First-principles data

PET-OMat-S (machine-learned potential) run on Pd3Ni3GeSi5 (P4mm) finished: elastic modulus C44 = 79.80 GPa, ν_VRH = 0.347
LDA run on Cu6SbSn (P-6m2) finished: density of states N(E) averaged over approximately EF ± 0.2 eV = 0.243 states/eV per atom